Computed values

Formula; System; Functional; Remark; lg(k/s⁻¹) for the reaction starting from the adsorbed state, 250 °C
OH-terminated amorphous HfO₂ (6.7 OH nm⁻²); "reaction [C4H9S]* + HfCp2Me2 → Me* + [C4H9S]Hf(C5H5)2Me (HfCp2Me2 = bis(cyclopentadienyl)dimethylhafnium) at a full inhibitor layer of butanethiol (bound by BuSH + OH* → C4H9S* + H2O; 3.3 per nm²), less one molecule per cell,, at a gas pressure of 10 Pa, in a 1.19 nm² simulation cell"; transition-state theory on ωB97M-V//r2SCAN+rVV10; "not checked against measurements; an unconfirmed saddle; one patch of a glass that a learned potential made; with estimated vibrations"; 0.9